Q: What does HSE06 give for tetragonal Li2Cd13Sn2Te16 (P-42m, No. 111)?
A: The calculated fundamental gap including spin–orbit effects is 0.77 eV.

Task: estimate the r²SCAN result for rhombohedral Zr8Ge2C7 (R-3m, No. 166).
Answer: magnetization M 0.0 μ_B/atom

Q: What does r²SCAN+D4 give for 3R-niobium disulfide (R3m, No. 160)?
A: The modulus of rigidity is 29 GPa and the Young modulus is 72 GPa.

Task: estimate the band alignment in G0W0 (on r²SCAN's bands) result for the monoclinic Li4BiTa2SbO12 (010) surface (Pc, No. 7) (remark: a learned potential puts a cut that couldn't be used 0.31 J/m² lower).
Answer: G₀W₀ ionisation potential (IP) 9.09 eV and G0W0 electron affinity of the most stable surface 6.01 eV

Task: estimate the r²SCAN result for orthorhombic BaLa3GeN2 (Cmcm, No. 63).
Answer: calculated electronic band gap 0.0 eV

Q: What does r²SCAN give for cubic Pt3Pb7 (Im-3m, No. 229)?
A: The mean atomic volume is 25 Å³ per atom.

Q: What does the study of adsorption in HSE06 (starting from r²SCAN+rVV10's structures) give for the cubic Li3IrPd4Cd4In4 (110) surface (Fm-3m, No. 225)?
A: The Ead of C using HSE06 is 2.96 eV.

Task: estimate the PBEsol result for CrGe2 (I4/mcm).
Answer: magnetization M 0.0 μ_B/atom

Task: estimate the r²SCAN result for the orthorhombic scandium digermanide (111) surface (Cmcm, No. 63) (slab: large).
Answer: energy of oxygen adsorption with the regularized-restored SCAN (r²SCAN) functional -1.01 eV

Q: What does r²SCAN give for rhombohedral LaAgO2 (R-3m, No. 166)?
A: The mean atomic volume is 19 Å³ per atom.

Q: What does HSE06 give for tetragonal ZnMn3Sc8O16 (P-4m2, No. 115)?
A: The magnetization M is 0.0 μ_B/atom.

Task: estimate the r²SCAN result for the orthorhombic Sc2Os (100) surface (Pnma, No. 62).
Answer: surface energy γ 1.4 J/m^2

Task: estimate the the study of adsorption in HSE06 (starting from r²SCAN's structures) result for the monoclinic Sm2YAu3Sb4 (010) surface (Cc, No. 9).
Answer: CO adsorption energy (HSE06) -0.60 eV

Task: estimate the HSE06 result for trigonal Hf2(CN2)N2 (P-3m1, No. 164).
Answer: calculated Eg^dir 3.84 eV, theoretical density 8.19 g/cc and energy relative to the most stable decomposition products -7 meV per atom

Task: estimate the r²SCAN result for Co5Pt2 (C2/m).
Answer: magnetization M 1.5 μ_B/atom

Q: What does r²SCAN+rVV10 give for BaHf2SnS6 (Pmc21)?
A: The formation energy is -1.7 eV atom⁻¹.

Task: estimate the r²SCAN result for hexagonal Rb2Si4O9 (P63/m, No. 176).
Answer: incompressibility 101 GPa

Task: estimate the r²SCAN result for the (001) surface of LiAlC (P4/nmm).
Answer: surface energy γ 0.9 J/m^2

Q: What does r²SCAN give for orthorhombic WRu2Os (Cmcm, No. 63)?
A: The modulus of rigidity is 194 GPa and the Young modulus is 492 GPa.

Q: What does r²SCAN+rVV10 give for Ag2Mg7SnTe10 (P2)?
A: The theoretical density is 4.43 g/cc, the energy relative to the most stable decomposition products is 56 meV per atom and the cohesive energy (E_coh) is 3.09 eV atom⁻¹.

Task: estimate the r²SCAN result for the (001) surface of KIrPtGeAs (Imm2).
Answer: surface energy γ 0.3 J/m^2

Q: What does r²SCAN give for rhombohedral Y2Pd6B (R-3m, No. 166)?
A: The theoretical density is 9.42 g/cc, the energy relative to the most stable decomposition products is -43 meV per atom, the cohesive energy (E_coh) is 5.18 eV atom⁻¹ and the electronic density of states at the Fermi level N(EF) is 0.34 per eV per atom.

Task: estimate the r²SCAN result for Na2BeSiSe4 (I-42m).
Answer: calculated Eg^dir 2.75 eV

Q: What does the study of adsorption in the RPA (on RPBE's orbitals and structures) give for the tetragonal Pt2CuZn (111) surface (P4/mmm, No. 123) (sites: 2)?
A: The RPA site-preference energy of CO (top minus best other site) is -0.03 eV.

Q: What does r²SCAN give for tetragonal CaTiGe (P4/nmm, No. 129)?
A: The incompressibility is 61 GPa.

Q: What does r²SCAN+rVV10 give for trigonal ordered KW3Se1.5S1.5 (P-3, No. 147)?
A: The formation energy is -0.7 eV atom⁻¹.

Q: What does r²SCAN+rVV10 give for the (111) surface of LiVO2(OH)2 (C2) (remark: may be polar)?
A: The surface energy γ is 0.5 J/m^2.

Q: What does r²SCAN give for the orthorhombic Y2Cu2O5 (100) surface (Pnma, No. 62)?
A: The valence band maximum below the vacuum level is 5.3 eV.

Task: estimate the r²SCAN+rVV10 result for triclinic KHTe2O6F2 (P1, No. 1).
Answer: modulus of rigidity 29 GPa and Young modulus 73 GPa

Q: What does G0W0 with spin-orbit coupling give for CrVO4-type indium vanadate?
A: The calculated electronic band gap is 5.3 eV.

Task: estimate the r²SCAN result for rhombohedral MnScTi2O6 (R3, No. 146).
Answer: formation energy -3.1 eV atom⁻¹

Q: What does r²SCAN give for the monoclinic Al3F11 (20-1) surface (C2/m, No. 12)?
A: The surface energy γ is 1.2 J/m^2.